## ordered Hf0.5Ti0.5Pd2 (Cmmm, #65)
WC results
remark: doubtful: it includes the strain energy of another functional's geometry
enthalpy of mixing ΔH_mix from the I4/mmm end members TiPd2 and HfPd2: 10.98 meV per atom